DFT results

According to r2SCAN+rVV10, Hg2TaV2S6 [P-1] has a N(EF) with SOC of 0.32 per eV per atom. At the r2SCAN meta-GGA level, cubic In2LiRu [Fm-3m] shows an Im ε_inter at ħω = 3 eV of 5.4 and an Im ε_inter at ħω = 5 eV of 12. According to r2SCAN+rVV10, orthorhombic C15H6CuN7S [Pmn21] has an energy separation between the two highest valence bands of 0.00 eV. According to r2SCAN shifted to the HSE06 gap, monoclinic CaNa2O4Pu [P2/m] has a direct absorption onset at α = 1 μm⁻¹ of 3.54 eV, a computed excess of the optical onset over the energy gap of 0.08 eV, a direct absorption onset at α = 10 μm⁻¹ of 5.45 eV, a coefficient of direct absorption for 589 nm light of 0.00 per μm and an ideal solar conversion efficiency of a 0.5 micron thick PV cell without phonon-assisted absorption of 1.0 %.